First-principles data

r2SCAN meta-GGA gives a freestanding (111) thin film (t = 4.95 nm) of Al3Sc in Pm-3m, cubic (21 ML, T = 300 K, I ∥ [10-1], atomic-sphere projection) a fraction of the ballistic conductance carried by layer 7 from the top (Al/Sc) of 4.9 %, a fraction of the ballistic conductance carried by layer 8 from the top (Al/Sc) of 5.1 %, a fraction of the ballistic conductance carried by layer 9 from the top (Al/Sc) of 5.1 %, a fraction of the ballistic conductance carried by layer 10 from the top (Al/Sc) of 5.1 % and a fraction of the ballistic conductance carried by layer 11 from the top (Al/Sc) of 5.1 %.

r2SCAN meta-GGA predicts that a free-standing 0.78 nm thick (001) film of MoSi2 in I4/mmm (6 atomic layers, both faces Si-terminated and cut 1.29 Å above the next Mo layer, with 9.7 N atoms/nm² adsorbed in an ordered layer on the top face, 300 K, current along [010], by projection on atomic spheres) has a G_ads/G_total (ballistic, adsorbed N) of 10.0 %, a fraction of the ballistic conductance carried by layer 1 from the top (Si) of 2.2 %, a fraction of the ballistic conductance carried by layer 2 from the top (Mo) of 37.4 %, a fraction of the ballistic conductance carried by layer 3 from the top (Si) of 2.5 %, a fraction of the ballistic conductance carried by layer 4 from the top (Si) of 1.9 % and a fraction of the ballistic conductance carried by layer 5 from the top (Mo) of 36.0 %.

r2SCAN meta-GGA predicts that a suspended 1.85 nm diameter [100]-oriented nanowire of IrAl in Pm-3m, cubic (longitudinal transport at 300 K, one 60-atom Al30Ir30 unit per period, from projections onto atom-centered spheres) (remark: the k-mesh may miscount a channel) has a proportion of the total ballistic conductance G_bal on atoms with reduced coordination of 60.0 %.

r2SCAN meta-GGA gives a freestanding (110) thin film (t = 0.61 nm) of NiAl in Pm-3m, cubic (3 atomic planes, ordered array of 8.6 O adatoms per nm² on the upper surface, at 300 K, current flow in the [001] direction, resolved by projecting onto atom-centered spheres) a G_ads/G_total (ballistic, adsorbed O) of 3.9 %, a fraction of the ballistic conductance carried by layer 1 from the top (Al/Ni) of 29.7 %, a fraction of the ballistic conductance carried by layer 2 from the top (Al/Ni) of 28.7 % and a fraction of the ballistic conductance carried by layer 3 from the top (Al/Ni) of 37.7 %.

GGA-PBEsol predicts that a freestanding (100) thin film (t = 0.78 nm) of Pt in Fm-3m, cubic (4 ML, T = 300 K, I ∥ [011], atomic-sphere projection) has a fraction of the ballistic conductance carried by layer 1 from the top of 23.0 % and a fraction of the ballistic conductance carried by layer 2 from the top of 27.0 %.

r2SCAN meta-GGA gives a freestanding (0001) thin film (t = 0.48 nm) of MoP in P-6m2, hexagonal (3-atomic-layer slab, P termination on both surfaces, 300 K, current ∥ [11-20], atomic-sphere projection) (remark: a lower magnetic state may have been missed) a fraction of the ballistic conductance carried by layer 1 from the top (P) of 23.9 % and a fraction of the ballistic conductance carried by layer 2 from the top (Mo) of 52.1 %.

r2SCAN meta-GGA predicts that a freestanding (001) thin film (t = 1.77 nm) of NbAs in I41md, tetragonal (ordered adsorption of 8.3 F atoms per nm² on the top Nb face of an asymmetrically terminated film 12 atomic layers thick, current flow at 300 K along the in-plane <100> direction that conducts less, from projections on atom-centered spheres) has a fraction of the ballistic conductance carried by layer 6 from the top (As) of 1.5 %, a fraction of the ballistic conductance carried by layer 7 from the top (Nb) of 9.4 %, a fraction of the ballistic conductance carried by layer 8 from the top (As) of 1.7 %, a fraction of the ballistic conductance carried by layer 9 from the top (Nb) of 10.4 %, a fraction of the ballistic conductance carried by layer 10 from the top (As) of 2.6 % and a fraction of the ballistic conductance carried by layer 11 from the top (Nb) of 16.2 %.

r2SCAN meta-GGA predicts that a freestanding (110) thin film (t = 0.91 nm) of WSi2 in I4/mmm, tetragonal (4 ML, T = 300 K, I ∥ [1-1-1], atomic-sphere projection) has a fraction of the ballistic conductance carried by layer 1 from the top (W/Si) of 34.8 % and a fraction of the ballistic conductance carried by layer 2 from the top (W/Si) of 15.2 %.